Simulation summary

RPBE on r2SCAN geometries run on Ti3SiC2 (space group P6_3/mmc, no. 194), interstitial Cr diffusion (remark: not checked against measurements) finished: migration energy in the (001) plane = 0.85 eV, upper bound on the barrier to 3D long-range migration, E_m = 5.66 eV, solution energy at the highest saddle point, relative to bulk Cr = 2.73 eV
optB86b-vdW on r2SCAN geometries run on VN (space group P-6m2, no. 187), Fe diffusion via vacancies, on the N sublattice, in a pair with one N vacancy (remark: not checked against measurements; an upper bound; activation energies built on it missed their lab check) finished: migration energy in the (001) plane = 3.34 eV, upper bound on the barrier to 3D long-range migration, E_m = 4.44 eV, highest transition-state energy among the impurity hops, referenced to the ground-state impurity–vacancy complex = 2.92 eV
optB86b-vdW on r2SCAN geometries run on W (space group Im-3m, no. 229), La diffusion via vacancies, on the W sublattice, in a pair with one W vacancy (remark: not checked against measurements) finished: 3D migration barrier = 2.64 eV, highest transition-state energy among the impurity hops, referenced to the ground-state impurity–vacancy complex = 2.64 eV
DFT-r2SCAN run on diffusion of the interstitial F along the (211) twin boundary in θ-CuAl2 (remark: not checked against measurements) finished: barrier height for diffusive migration along [01-1] = 1.54 eV, activation energy for in-plane migration normal to [01-1] = 1.54 eV, migration barrier along the easiest direction, referenced to bulk = 1.28 eV, migration barrier in the easiest direction minus the bulk's, plus the segregation energy = 0.81 eV
RPBE on r2SCAN geometries run on RuSi (space group Pm-3m, no. 221), Sc diffusion via vacancies, on the Ru sublattice, in a pair with one Ru vacancy (remark: not checked against measurements; an upper bound; activation energies built on it missed their lab check) finished: 3D migration barrier = 3.31 eV, highest transition-state energy among the impurity hops, referenced to the ground-state impurity–vacancy complex = 2.28 eV
optB86b-vdW on r2SCAN geometries run on WC (space group P-6m2, no. 187), Os diffusion via vacancies, on the C sublattice, in a pair with one C vacancy (remark: not checked against measurements; an upper bound; activation energies built on it missed their lab check) finished: migration energy in the (001) plane = 3.81 eV, upper bound on the barrier to 3D long-range migration, E_m = 4.99 eV, highest transition-state energy among the impurity hops, referenced to the ground-state impurity–vacancy complex = 3.49 eV
optB86b-vdW on r2SCAN geometries run on TaSi2 (space group P6222), Cr migration by the vacancy mechanism, on Ta's site, paired with a vacancy of Ta (remark: not checked against measurements; an upper bound; a lower path may be missing; activation energies built on it missed their lab check) finished: energy barrier for migration parallel to [010] = 5.76 eV, upper bound on the barrier to 3D long-range migration, E_m = 5.76 eV, highest transition-state energy among the impurity hops, referenced to the ground-state impurity–vacancy complex = 5.76 eV
RPBE on r2SCAN geometries run on TiC (space group Fm-3m, no. 225), interstitial Ga diffusion (remark: not checked against measurements) finished: 3D migration barrier = 3.10 eV, solution energy at the highest saddle point, relative to bulk Ga = 8.97 eV, E_int − E_min, with E_int for the true interstitial and E_min for the lowest-energy form, on a host site = 1.28 eV, interstitial migration energy E_m along a path that never takes a substitutional site = 1.82 eV
DFT-HSE06 run on rutile GeO2, interstitial vanadium diffusion, path: the lowest for long-range travel along one line, charge +3 (remark: not checked against measurements) finished: migration barrier = 0.81 eV, pressure derivative of the migration barrier, dE_m/dP = 1.4 Å3
PBEsol on r2SCAN geometries run on TiSi2 (space group Fddd), Cd migration by the vacancy mechanism, on Si's site, paired with a vacancy of Si, axes a < b < c (remark: not checked against measurements; activation energies built on it missed their lab check) finished: migration energy in the (001) plane = 1.09 eV, upper bound on the barrier to 3D long-range migration, E_m = 1.25 eV, highest transition-state energy among the impurity hops, referenced to the ground-state impurity–vacancy complex = 0.95 eV
DFT-r2SCAN run on diffusion of the interstitial H along the Σ7 (321)[-111] symmetric tilt grain boundary in CsCl-type NiAl (remark: not checked against measurements) finished: barrier height for diffusive migration along [-111] = 0.41 eV, barrier height for diffusive migration along [1-45] = 0.82 eV, migration barrier along the easiest direction, referenced to bulk = -0.15 eV, migration barrier in the easiest direction minus the bulk's, plus the segregation energy = -0.68 eV
RPBE on r2SCAN geometries run on V2N (space group P-31m, no. 162), interstitial Au diffusion (remark: not checked against measurements) finished: migration energy in the (001) plane = 2.33 eV, 3D migration barrier = 2.94 eV, solution energy at the highest saddle point, relative to bulk Au = 8.28 eV